Computed values

- Ba₂GeSe₄ in P2₁/m, #11: r²SCAN r2SCAN+rVV10 band gap at room temperature 1.48 eV
- MgCdSe₂ in P3m1, #156: r²SCAN r2SCAN+rVV10 band gap at room temperature 1.67 eV